First-principles data

Formula; Space group; Case; Functional; Remark; Result
Tc2P3; C2/m; holes; r2SCAN+SOC; The undoped crystal's own electrons and holes change the coefficient by 10 μV/K or more up to 10²¹ per cm³ at 300 K, up to 10²¹ at 600 K and up to 10²¹ at 900 K, and the second set's often at heavier doping and lower temperature too. Those values hang on the overlap, and on giving electrons and holes the same relaxation time. r2SCAN can close a real gap. HSE06 gives these bands no gap; "maximum PF/τ at room temperature 0.92 ×10¹⁰ W/(m K² s); maximum PF/τ at 600 K 0.94 ×10¹⁰ W/(m K² s); maximum PF/τ at 900 K 0.69 ×10¹⁰ W/(m K² s)"
rock salt germanium(II) selenide; -; electrons; r2SCAN+SOC; The undoped crystal's own electrons and holes change the coefficient by 10 μV/K or more up to 10¹⁹ per cm³ at 300 K, up to 10¹⁹ at 600 K and up to 10²⁰ at 900 K, and the second set's often at heavier doping and lower temperature too. Those values, of which some even have their sign reversed, hang on the gap, and on giving electrons and holes the same relaxation time. r2SCAN usually makes a gap too narrow. HSE06 gives these bands a gap of 0.14 eV; peak τ-scaled power factor σS²/τ at room temperature under the constraint abs(S) ≥ 100 μV K⁻¹ 15 ×10¹⁰ W/(m K² s)
NbVO5; #62; electrons; r2SCAN+SOC; -; "maximum PF/τ at room temperature 6.7 ×10¹⁰ W/(m K² s); maximum PF/τ at 600 K 17 ×10¹⁰ W/(m K² s); maximum PF/τ at 900 K 29 ×10¹⁰ W/(m K² s)"
GaAlAsP; #160; electrons; HSE06+SOC; -; "maximum PF/τ at room temperature 14 ×10¹⁰ W/(m K² s); maximum PF/τ at 600 K 50 ×10¹⁰ W/(m K² s); maximum PF/τ at 900 K 100 ×10¹⁰ W/(m K² s)"
Ba(BrO3)2·H2O; #15; electrons; HSE06+SOC; -; "maximum PF/τ at room temperature 13 ×10¹⁰ W/(m K² s); maximum PF/τ at 600 K 25 ×10¹⁰ W/(m K² s); maximum PF/τ at 900 K 32 ×10¹⁰ W/(m K² s)"
Ba4O3; #215; holes; HSE06+SOC; -; peak τ-scaled power factor σS²/τ at room temperature under the constraint abs(S) ≥ 100 μV K⁻¹ 13 ×10¹⁰ W/(m K² s)
MgZn3Se4; #121; electrons; r2SCAN+SOC; -; "maximum PF/τ at room temperature 1.6 ×10¹⁰ W/(m K² s); maximum PF/τ at 600 K 4.3 ×10¹⁰ W/(m K² s); maximum PF/τ at 900 K 7.6 ×10¹⁰ W/(m K² s)"
C5H4Cl2Cu3N3; #11; holes; HSE06+SOC; The holes are so heavy that they may hop rather than move in bands, which the calculation assumes; "maximum PF/τ at room temperature 8.7 ×10¹⁰ W/(m K² s); maximum PF/τ at 600 K 6.8 ×10¹⁰ W/(m K² s); maximum PF/τ at 900 K 5.5 ×10¹⁰ W/(m K² s)"
Ba2ZrTiS6; #166; electrons; r2SCAN+SOC; The undoped crystal's own electrons and holes change the coefficient by 10 μV/K or more up to 10¹⁸ per cm³ at 300 K, up to 10¹⁹ at 600 K and up to 10²⁰ at 900 K, and the second set's often at heavier doping and lower temperature too. Those values hang on the gap, and on giving electrons and holes the same relaxation time. r2SCAN usually makes a gap too narrow. HSE06 gives these bands a gap of 0.64 eV; "peak τ-scaled power factor σS²/τ at room temperature under the constraint abs(S) ≥ 100 μV K⁻¹ 1.9 ×10¹⁰ W/(m K² s); peak τ-scaled power factor σS²/τ at 600 K under the constraint abs(S) ≥ 100 μV K⁻¹ 7.5 ×10¹⁰ W/(m K² s)"
NbOI2; C2; electrons; r2SCAN+SOC; The undoped crystal's own electrons and holes change the coefficient by 10 μV/K or more up to 10¹⁸ per cm³ at 900 K, and the second set's often at heavier doping and lower temperature too. Those values hang on the gap, and on giving electrons and holes the same relaxation time. r2SCAN usually makes a gap too narrow. HSE06 gives these bands a gap of 1.61 eV; "maximum PF/τ at room temperature 15 ×10¹⁰ W/(m K² s); maximum PF/τ at 600 K 28 ×10¹⁰ W/(m K² s); maximum PF/τ at 900 K 40 ×10¹⁰ W/(m K² s)"
C6H6CdN4O4; #2; holes; HSE06+SOC; The holes are so heavy that they may hop rather than move in bands, which the calculation assumes; "maximum PF/τ at room temperature 4.7 ×10¹⁰ W/(m K² s); maximum PF/τ at 600 K 3.8 ×10¹⁰ W/(m K² s); maximum PF/τ at 900 K 3.6 ×10¹⁰ W/(m K² s)"
SrCuScSe2S; #63; holes; r2SCAN+SOC; The undoped crystal's own electrons and holes change the coefficient by 10 μV/K or more up to 10¹⁸ per cm³ at 900 K, and the second set's often at heavier doping and lower temperature too. Those values hang on the gap, and on giving electrons and holes the same relaxation time. r2SCAN usually makes a gap too narrow. HSE06 gives these bands a gap of 1.57 eV; "peak τ-scaled power factor σS²/τ at room temperature under the constraint abs(S) ≥ 100 μV K⁻¹ 3.8 ×10¹⁰ W/(m K² s); peak τ-scaled power factor σS²/τ at 600 K under the constraint abs(S) ≥ 100 μV K⁻¹ 19 ×10¹⁰ W/(m K² s)"
pyrochlore indium pyrosilicate; -; electrons; r2SCAN+SOC; -; "maximum PF/τ at room temperature 2.3 ×10¹⁰ W/(m K² s); maximum PF/τ at 600 K 6.3 ×10¹⁰ W/(m K² s); maximum PF/τ at 900 K 11 ×10¹⁰ W/(m K² s)"
K2AgP; #63; electrons; r2SCAN+SOC; -; "peak τ-scaled power factor σS²/τ at room temperature under the constraint abs(S) ≥ 100 μV K⁻¹ 3.7 ×10¹⁰ W/(m K² s); peak τ-scaled power factor σS²/τ at 600 K under the constraint abs(S) ≥ 100 μV K⁻¹ 11 ×10¹⁰ W/(m K² s); peak τ-scaled power factor σS²/τ at 900 K under the constraint abs(S) ≥ 100 μV K⁻¹ 25 ×10¹⁰ W/(m K² s)"
InAlP2; #115; holes; r2SCAN+SOC; -; peak τ-scaled power factor σS²/τ at room temperature under the constraint abs(S) ≥ 100 μV K⁻¹ 9.1 ×10¹⁰ W/(m K² s)
Ba3CdTa2O9; P-3m1; electrons; r2SCAN+SOC; -; peak τ-scaled power factor σS²/τ at room temperature under the constraint abs(S) ≥ 100 μV K⁻¹ 6.1 ×10¹⁰ W/(m K² s)
DyTiO3Cl; #12; holes; hybrid DFT (HSE06); -; "maximum PF/τ at room temperature 21 ×10¹⁰ W/(m K² s); maximum PF/τ at 600 K 29 ×10¹⁰ W/(m K² s); maximum PF/τ at 900 K 34 ×10¹⁰ W/(m K² s)"
β-Sr2GeN2; -; electrons; HSE06+SOC; -; "peak τ-scaled power factor σS²/τ at room temperature under the constraint abs(S) ≥ 100 μV K⁻¹ 6.5 ×10¹⁰ W/(m K² s); peak τ-scaled power factor σS²/τ at 900 K under the constraint abs(S) ≥ 100 μV K⁻¹ 22 ×10¹⁰ W/(m K² s)"
Sr2HfS4; Pbam; electrons; r2SCAN+SOC; -; peak τ-scaled power factor σS²/τ at room temperature under the constraint abs(S) ≥ 100 μV K⁻¹ 7.6 ×10¹⁰ W/(m K² s)
cubic dimagnesium germanide; -; holes; r2SCAN+SOC; The undoped crystal's own electrons and holes change the coefficient by 10 μV/K or more up to 10¹⁹ per cm³ at 600 K and up to 10²⁰ at 900 K, and the second set's often at heavier doping and lower temperature too. Those values, of which some even have their sign reversed, hang on the gap, and on giving electrons and holes the same relaxation time. r2SCAN usually makes a gap too narrow. HSE06 gives these bands a gap of 0.44 eV; "maximum PF/τ at room temperature 15 ×10¹⁰ W/(m K² s); maximum PF/τ at 600 K 47 ×10¹⁰ W/(m K² s); maximum PF/τ at 900 K 89 ×10¹⁰ W/(m K² s)"
TiPdSi; #62; electrons; r2SCAN+SOC; The undoped crystal's own electrons and holes change the coefficient by 10 μV/K or more up to 10²⁰ per cm³ at 300 K, up to 10²¹ at 600 K and up to 10²¹ at 900 K, and the second set's often at heavier doping and lower temperature too. Those values, of which some even have their sign reversed, hang on the overlap, and on giving electrons and holes the same relaxation time. HSE06 gives these bands no gap; "maximum PF/τ at room temperature 4.9 ×10¹⁰ W/(m K² s); maximum PF/τ at 600 K 9.8 ×10¹⁰ W/(m K² s); maximum PF/τ at 900 K 4.9 ×10¹⁰ W/(m K² s)"
MgHgS2; R3m; holes; r2SCAN+SOC; The undoped crystal's own electrons and holes change the coefficient by 10 μV/K or more up to 10¹⁸ per cm³ at 900 K, and the second set's often at heavier doping and lower temperature too. Those values hang on the gap, and on giving electrons and holes the same relaxation time. r2SCAN usually makes a gap too narrow. HSE06 gives these bands a gap of 1.68 eV; "maximum PF/τ at room temperature 13 ×10¹⁰ W/(m K² s); maximum PF/τ at 600 K 29 ×10¹⁰ W/(m K² s); maximum PF/τ at 900 K 45 ×10¹⁰ W/(m K² s)"
Sr2CaMgSe4; #10; holes; r2SCAN+SOC; -; "maximum PF/τ at room temperature 5.5 ×10¹⁰ W/(m K² s); maximum PF/τ at 600 K 15 ×10¹⁰ W/(m K² s); maximum PF/τ at 900 K 27 ×10¹⁰ W/(m K² s)"
GaGeO3; #162; holes; HSE06+SOC; -; peak τ-scaled power factor σS²/τ at room temperature under the constraint abs(S) ≥ 100 μV K⁻¹ 18 ×10¹⁰ W/(m K² s)
Ti(IO3)4 (titanium iodate); #2; electrons; HSE06+SOC; -; "maximum PF/τ at room temperature 4.8 ×10¹⁰ W/(m K² s); maximum PF/τ at 600 K 14 ×10¹⁰ W/(m K² s); maximum PF/τ at 900 K 20 ×10¹⁰ W/(m K² s)"
Ga2SbP; #122; holes; r2SCAN+SOC; The undoped crystal's own electrons and holes change the coefficient by 10 μV/K or more up to 10¹⁸ per cm³ at 900 K, and the second set's often at heavier doping and lower temperature too. Those values hang on the gap, and on giving electrons and holes the same relaxation time. r2SCAN usually makes a gap too narrow. HSE06 gives these bands a gap of 1.53 eV; "maximum PF/τ at room temperature 7.1 ×10¹⁰ W/(m K² s); maximum PF/τ at 600 K 27 ×10¹⁰ W/(m K² s); maximum PF/τ at 900 K 54 ×10¹⁰ W/(m K² s)"
Mg4P6N12Se; #217; electrons; HSE06+SOC; -; peak τ-scaled power factor σS²/τ at 900 K under the constraint abs(S) ≥ 100 μV K⁻¹ 13 ×10¹⁰ W/(m K² s)
MgZrN2; #62; holes; HSE06+SOC; -; "maximum PF/τ at room temperature 4.9 ×10¹⁰ W/(m K² s); maximum PF/τ at 600 K 16 ×10¹⁰ W/(m K² s); maximum PF/τ at 900 K 36 ×10¹⁰ W/(m K² s)"
CaO; Pm-3m; holes; HSE06+SOC; -; "maximum PF/τ at room temperature 19 ×10¹⁰ W/(m K² s); maximum PF/τ at 600 K 55 ×10¹⁰ W/(m K² s); maximum PF/τ at 900 K 100 ×10¹⁰ W/(m K² s)"
1:2 ordered perovskite barium magnesium tantalum oxide; -; holes; HSE06+SOC; -; "maximum PF/τ at room temperature 34 ×10¹⁰ W/(m K² s); maximum PF/τ at 600 K 53 ×10¹⁰ W/(m K² s); maximum PF/τ at 900 K 60 ×10¹⁰ W/(m K² s)"
HgBeTe2; #8; electrons; HSE06+SOC; -; "maximum PF/τ at room temperature 13 ×10¹⁰ W/(m K² s); maximum PF/τ at 600 K 39 ×10¹⁰ W/(m K² s); maximum PF/τ at 900 K 67 ×10¹⁰ W/(m K² s)"
Cu2MgGeTe4; #121; holes; HSE06+SOC; -; peak τ-scaled power factor σS²/τ at 900 K under the constraint abs(S) ≥ 100 μV K⁻¹ 30 ×10¹⁰ W/(m K² s)